Computed values

Compound, Case, Theory, Mean length of its N–Cu bonds with the surface prior to the kick [angstrom], QTAIM charge of the kicked N atom prior to the kick [e], Average QTAIM charge of the Cu atoms directly bonded to it before the impulse [e]
(111)-oriented copper with 9.1 × 10¹⁴ nitrogen atoms/cm² added to its bare surface, "recoil ejection of N from the surface, kick along the outward normal to the N atom, which has 3 N-Cu bonds to the surface and is outermost, 0.66 nm² cell at 0 K", r2SCAN, 1.79, -1.00, 0.56